DFT results

Formula  Space group  Theory  Theoretical band gap [eV]
Rb3Cu2MgBr9  P-3m1, no. 164  HSE06 hybrid DFT  0.15
Y6C2Te3S  C2/m  HSE06 hybrid DFT  0.00
Sr2Ag5Ga4  Fmmm  r2SCAN meta-GGA  0.00
Na3InCr2Se6  C2/m, no. 12  r2SCAN meta-GGA  1.43
ordered Hf0.25Zr0.75N  R-3m, no. 166  HSE06 hybrid DFT  0.00
Sr6Lu2Al4O15  C2, no. 5  r2SCAN meta-GGA  4.74
Li3Fe2GaO6  P-3m1, no. 164  HSE06 hybrid DFT  2.75
Ba5Sb3O  I4/mcm, no. 140  HSE06 hybrid DFT  0.55